First-principles data

compound & space group & case & method & minimum Zr–Si interatomic distance in charge state 0 [Å] & magnitude of the Zr displacement from its lattice site for defect charge 0 [Å] \\
\hline
GeSi3 & P-4m2 & Zr on Ge's site, an ordered alloy & r2SCAN meta-GGA & 2.53 & 0.93 \\